First-principles data

Task: estimate the PBEsol result for cubic Fe (space group Fm-3m) (remark: doubtful).
Answer: theoretical density 9.409 g/cm³, average distance from each atom to its closest neighbor 2.407 Å, cell length a 3.403 Å and mean distance d_avg of the 12 nearest atoms from the Fe site 2.407 Å
As measured, Fe (Fm-3m) has a = 3.591 Å (γ, fcc, 295 K). As measured, Fe (bcc, Im-3m) has a density of 7.9 g/cm³ (298 K).